Simulation summary

Calculations on a Zr atom (bonded to 6 O at 1.95 to 2.18 Å; 3.1 Å into the monoclinic ZrO2(010) from the electrode's outer plane) in a stack of monoclinic ZrO2(010) between TiN(001) electrodes with 5.5 more O per nm² with PBEsol ΔSCF on r2SCAN geometries (remark: atoms' shifts narrowly missed their lab check; one small model of the interface; the oxide's binding energies are probably too high) yield a Zr 3d XPS binding energy difference (solid vs. Fermi level minus gas-phase ZrF$_4$ vs. vacuum level) of -9.33 eV.